Formula  Symmetry  System  Theory  Remark  Result
the gas-phase reaction Ru(cymene)(tmm) → Ru(cymene) + tmm  -  cymene: p-cymene, tmm: trimethylenemethane  a collision-limit estimate on ωB97M-V//PBE0-D3(BJ) with Lindemann falloff  not checked against measurements; unsure, as CCSD(T) disagrees; a species has a lower, rearranged form  log10 of an upper bound on the rate constant in s⁻¹ (300 °C, in 100 Pa of N2) -22.9
CH3NHCH2CH on Ni/Si-terminated NiSi(111)  -  -  rev-vdW-DF2  -  shortest bond from adsorbate C to surface Si 1.94 Å; shortest bond from adsorbate N to surface Si 1.96 Å; C-C bond length within the adsorbate 1.53 Å; longest C-N bond length within the adsorbate 1.51 Å
wurtzite ZnO  P63mc  vacancy of O next to a vacancy of O, net spin 1 μB at charge +3 and 0 μB at charge +2  HISS  one charge is never the lowest (negative U); the pair isn't bound at some charges; such values missed their lab check  emission width at 0 K (electron capture at charge +3) 0.36 eV
non-crystalline InGaZnO4 formed by cooling at 270 kelvin per picosecond  -  O atom (bonded to 1 Ga and 2 Zn; 3.48 Å from the defect) at interstitial H (charge -1; as a hydroxyl; nearest metals Zn at 2.4 Å, Zn at 2.5 Å, In at 2.7 Å, In at 2.8 Å and Ga at 3.2 Å)  LAK on r2SCAN geometries  such values missed their lab check; a learned potential made the glass; metals trap two of the electrons, and in HSE06 such forms are almost never as stable as charge +1  quadrupole coupling C_Q of ¹⁷O 4.55 MHz
elementary step SiH3CH2CHCH2* → SiH2CH2CHCH2* + H* on the Si-terminated (011) surface of MnP-type RhSi (axes b < a < c)  -  -  harmonic transition-state theory on rev-vdW-DF2  this method missed its lab check on barriers; it probably has a faster way to split; the saddle is mainly another motion than the bond's breaking  log10 of the forward rate constant in s⁻¹ (200 °C) 10.9; log10 of the forward rate constant in s⁻¹ (300 °C) 11.2; log10 of the forward rate constant in s⁻¹ (400 °C) 11.4; log10 of the backward rate constant in s⁻¹ (300 °C, per site at unit coverages) 2.1; log10 of the reaction probability per collision from the gas (300 °C) 0.0
rhombohedral lanthanum aluminium oxide  R-3c  aluminum vacancy defect (VAl), in its lowest form at each charge  DFT-r2SCAN  rough, as the host's stress is far from linear; not checked against measurements  lowest principal value of the elastic dipole (positive if it expands the crystal) (charge -3, Fermi level at the valence band top) 11.2 eV; middle principal value of the elastic dipole (positive if it expands the crystal) (charge -3, Fermi level at the valence band top) 11.2 eV; highest principal value of the elastic dipole (positive if it expands the crystal) (charge -3, Fermi level at the valence band top) 12.5 eV
SiO2(101) surface (α-cristobalite) bearing 4.9 OH/nm² as single silanols  -  reaction O-H* + MoOCl4 → O-MoOCl3* + HCl (first ligand exchange), 1.63 nm² cell  HSE06-D3(BJ)//r2SCAN+rVV10  not checked against measurements  adsorption energy before reaction (negative if bound) -1.00 eV; reaction energy (from the separated reactants to the separated products) -0.24 eV; reaction energy (from the separated reactants to the separated products, at the best site found) -0.47 eV; reaction energy (from the separated reactants to the adsorbed products, before desorption) -0.90 eV; desorption energy of the gaseous product 0.66 eV
β-Ga2O3  C2/m  N on O's site, in its lowest form at each charge  DFT-HSE06  the supercell may bias an open shell's anisotropy; not checked against measurements  change in formation energy at a hydrostatic volume change of -1.5% (charge 0) 37 meV; change in formation energy at a hydrostatic volume change of +1.5% (charge 0) -37 meV; change in formation energy at -2% biaxial strain in the (001) plane (charge 0) 124 meV; change in formation energy at +2% biaxial strain in the (001) plane (charge 0) -136 meV; change in formation energy at -1% strain under uniaxial stress along [100] (charge 0) 18 meV; change in formation energy at +1% strain under uniaxial stress along [100] (charge 0) -18 meV
gaseous AlMe2(dmp)  -  name: (3-dimethylaminopropyl)dimethylaluminium  ωB97X-D3(BJ)  -  largest C-Al-N angle 106 degrees
subsurface C interstitial in NiAl(110) (Al/Ni termination)  -  1.4 C atoms/nm², most stable site up to 2.15 Å deep  RPBE on rescaled rev-vdW-DF2 geometries  the same calculation in rev-vdW-DF2 missed its lab check on pure metals  absorption energy (C taken from gaseous CH4 minus 2 H2, negative if exothermic) 3.35 eV; energy relative to C on the surface 0.94 eV
wet-etch step in which HF in water breaks the Si-Ge bond of the SiGe cluster model SiH(GeH3)2-GeH3  -  3 further explicit waters, etchant at 1 mol/L, associative path  ωB97M-V/SMD//B3LYP-D4  this method missed its lab check  electronic energy of the product complex relative to the separated reactants -69.6 kJ/mol
bare Ru(0001)  -  C atom (in CO; bonded to O, and to Ru of the surface) of the adsorbed product of the step Ni(CO)4 → Ni(CO)3* + CO*, coverage 0.99 per nm²  RPBE ΔSCF on r2SCAN+rVV10 geometries  not checked against measurements; the product may have lower forms  core-level C 1s binding-energy shift (relative to C bonded to O and Ni in gaseous Ni(CO)4, after adding the adsorbate-free surface's work function) -3.38 eV
Ge (germanium)  Fd-3m  cobalt replacing germanium at the Shockley partial of 30° character, Burgers vector 1/6⟨112⟩, line along ⟨110⟩, glide plane (111), core structure: glide set, with its core atoms paired along the line, one defect per 16.1 Å of line  HSE06 on r2SCAN geometries  the same calculation in r2SCAN missed its lab check in Si; an electronic state is unsure  binding energy to the dislocation (positive if they attract, Fermi level 0.11 eV above the valence band) 0.81 eV; binding energy to the dislocation (positive if they attract, Fermi level 0.61 eV above the valence band) 0.45 eV
La7Ni3  P63mc  r2SCAN structure  r2SCAN + Boltzmann transport with a constant mean free path  this method missed its lab check; the bands' parts of the mean Hall coefficient nearly cancel, so unequal scattering could change even its sign  apparent carrier density from the size of the mean Hall coefficient at 295 K 2.00 ×10²² cm⁻³; Hall mobility at 295 K per nm of mean free path 0.997 cm²/(V s)
amorphous InGaZnO4 capped with amorphous SiO2  -  mean line of the regular O atoms inside the amorphous SiO2 in a stack  r2SCAN ΔSCF on HSE06 geometries  one small model of the interface; includes this model's interface dipole  core-level O 1s binding-energy shift (relative to the mean line inside the amorphous InGaZnO4) 1.64 eV
adsorbate-free Cu(111) surface  -  ordered monolayer of the amine C18H39N (R-NH2 → RNH2*, R = octadecyl), 4.55 molecules per nm², 1 per cell  rev-vdW-DF2  this kind of calculation missed its lab check; such changes were mostly too negative  change in work function on coating -2.80 eV
(0001) surface of fluorinated α-Al2O3, 10.2 F atoms/nm²  -  reaction Al* + 3 F* + pyridine(g) → Al vacancy + AlF3(py)(g) (py = pyridine) at a top Al atom (originally bonded to 3 F and 3 O), in a rebuilt form of the surface, 1.37 nm² cell  r2SCAN+rVV10  not checked against measurements; the starting site has a lower form; the surface has many rebuilt forms, and lower ones may exist  overall reaction energy per atom removed 2.72 eV
NiSi2/Al0.75Sc0.25N/NiSi2 stack in short circuit ((0001)-oriented wurtzite film, Si-terminated (111) electrodes)  -  8 cation planes thick, ordered alloy with zigzag chains of the rarer cation, fluorite-type NiSi2 strained to fit the film, abrupt single-domain model  PBEsol with a finer k-mesh on r2SCAN+rVV10 geometries  the same calculation in HSE06 missed its lab check  electron barrier (interface that the polarization points away from) 1.90 eV; electron barrier (interface that the polarization points toward) 1.78 eV; hole barrier (interface that the polarization points away from) 1.61 eV; hole barrier (interface that the polarization points toward) 1.73 eV
hydroxylated rutile SnO2(110), with 4.7 terminal OH and 4.7 bridging OH per nm², after adsorbing 3.1 HCl per nm²  -  1.29 nm² cell  r2SCAN+rVV10  from a provisional projection; sensitive to the slab's thickness  mean Cl-Sn ICOHP (added Cl bonded to 1 Sn) -4.80 eV; mean Cl-Sn bond order ICOBI (added Cl bonded to 1 Sn) 0.63
aqueous cleavage of the Si-O bond of Si(OH)3-OCH3 (a cluster model of deposited SiO2) by F⁻  -  3 further explicit waters, etchant at 1 mol/L, associative path  ωB97M-V/C-PCM//B3LYP-D4  this method missed its lab check; the change with temperature is unreliable  log10 of the Eyring rate per bond in s⁻¹ (80 °C, 1 mol/L of etchant) 1.7
fluorosilicate glass (SiOF) with 7 atomic percent fluorine (model composition Si36F8O68)  -  reaction Si-F + HCl → Si-Cl + HF of one molecule with one Si-F bond, at one 1.58 Å bond picked for a low product, with the attacked Si bonded to 1 F and 3 O, and the leaving F to 1 Si, at the transition state  r2SCAN+rVV10  the glass is a bond-switching model  Bader charge of the attacked Si 3.22 e; Bader charge of the leaving F -0.78 e; Bader charge of the molecule's Cl -0.59 e; Bader charge of the transferred H 0.59 e
gas-phase EI fragmentation pathway SnF(OH)2 + e⁻ → Sn(OH)2 + F⁺ + 2e⁻  -  -  PBE0-D3(BJ)//ωB97X-D3(BJ)  not checked against measurements  thermochemical threshold energy at 0 K 20.31 eV
hydroxylated monoclinic HfO2(-111), with 2.3 terminal OH and 2.3 bridging OH per nm²  -  C atom (in C12H15HfO; bonded to H, 2 C and Hf; one of 8 alike) of the adsorbed product of the step O-Hf(MeCp)2(OMe)* + H2O → O-Hf(MeCp)2(OH)* + MeOH (earlier: Hf(MeCp)2Me(OMe) binds at O-H and loses Me as CH4), coverage 0.76 per nm²  HSE06 ΔSCF on r2SCAN+rVV10 geometries  not checked against measurements; the product may have lower forms  core-level C 1s binding-energy shift (relative to C bonded to H, 2 C and Hf in gaseous Hf(MeCp)2Me(OMe), 1.42, 1.42 and 2.50 Å from its heavy neighbours) -0.02 eV
H-terminated Si(110) except at the reaction site  -  reaction AsCl3(g) → AsCl2* + Cl* (dissociative adsorption) at two bonded surface atoms (bare Si and bare Si), 1.25 nm² cell  rev-vdW-DF2//r2SCAN+rVV10  not checked against measurements  adsorption energy before reaction (negative if bound) -0.54 eV; reaction energy (from the separated reactants to the product) -2.87 eV